First-principles data

* As1 Fe1 Li1, film with its surfaces parallel to the (100) planes, ~8 Å thick, outermost Li replaced by Ag: PBE net magnetization 0.51 μB per atom